Simulation summary

crystal	symmetry	system	lab value	functional	remark	result
triclinic C18H8B2N4O4	P-1	-	-	HSE06+D3(BJ)	-	CBM effective mass 2.77 m0
orthorhombic Cu4InGaAl2S8	Amm2	-	-	r²SCAN	-	theoretical smallest direct gap 1.083 eV
tetragonal SiGe	P-4m2	+0.5% equibiaxial strain in (100)	-	r2SCAN-L	-	average volume per atom 21.5 Å³ per atom
tetragonal Rb4TaNb3N8	P-4	in the K4TaNb3N8 lattice	-	r²SCAN	-	harmonic average of the effective mass of holes over crystal directions 0.776 m0; median optical excitation energy 5.620 eV
cubic CaHfPb2O6	F-43m	-	-	r²SCAN	doubtful: two programs disagree under PBEsol	average volume per atom 14.3 Å³ per atom
orthorhombic MgCdSTe	Amm2	-	-	vdW-DF-cx	doubtful: it includes the strain energy of another functional's geometry	enthalpy of formation -0.77 eV atom⁻¹
tetragonal VPd5As	P4/mmm	-	-	LDA	-	orbital part of the moment on the most strongly magnetic element 0.035 μ_B; ν_H 0.351; v_L (polycrystal) 5.235 km/s; shear sound speed (polycrystalline) 2.506 km/s; Θ_D (elastic) 342.6 K
orthorhombic AlB4As5	Imm2	-	-	MACE-MPA-0 (machine-learned potential)	-	Hill shear modulus 57.77 GPa; VRH-averaged elastic modulus E 150.0 GPa; ν_H 0.298; hardness (Vickers, empirical estimate) 8.723 GPa; v_L (polycrystal) 6.465 km/s; shear sound speed (polycrystalline) 3.466 km/s
hexagonal Ti4C2PSe	P-6m2	-	-	vdW-DF-cx	doubtful: it includes the strain energy of another functional's geometry	enthalpy of formation -1.14 eV atom⁻¹
orthorhombic LuSiNO2	Imma	-	-	PBE0	-	theoretical energy gap 4.42 eV
cubic PuTe	Pm-3m	-	-	r²SCAN	-	single-crystal elastic constant C12 43.38 GPa; single-crystal elastic constant C44 35.68 GPa; maximum local spin moment 5.619 μ_B; ν_H 0.278; v_L (polycrystal) 3.064 km/s; shear sound speed (polycrystalline) 1.698 km/s
monoclinic C10H10F6IN2P	C2/m	-1.5% equibiaxial strain in (100)	-	r2SCAN+D3(BJ)	-	longest center-to-vertex distance in the P coordination polyhedron 1.620 Å
Nb3Mn5Co3Ga	P3m1	-	-	PET-OMat-S (machine-learned potential)	without LO-TO splitting	highest-frequency Γ mode without LO–TO splitting 348 cm-1
alpha-Al4SiC4	-	-2% equibiaxial strain in (0001)	-	HSE	-	ε_⊥ (normal to the (0001) plane) 0.547 %
HgSe	P3221	+1.6% uniaxial strain along [1-100]	unstrained HgSe (F-43m): band gap 0.0 eV (zero-gap material)	HSE	-	theoretical energy gap 2.08 eV
rhombohedral Tl3TeO3F3	R3	-	-	HSE	-	average volume per atom 20.2 Å³ per atom